Computed values

monoclinic ZrGeSi₄N₈ in C2/m, monoclinic by GGA-PBEsol -> mean distance from Ge to its 6 nearest neighbours 2.007 Å, mean distance from Zr to its 6 nearest neighbours 2.101 Å
triclinic SnSiGe₂O₈ in P1̄, triclinic by GGA-PBEsol -> mean distance from Ge to its 6 nearest neighbours 1.906 Å